Calculated properties

r2SCAN meta-GGA gives HfPd9Sn2 [P4/mmm] an electron occupation of the 5p subshell per tin atom of 2.4 and an occupied Sn 5p band center relative to the Fermi level of -4.41 eV.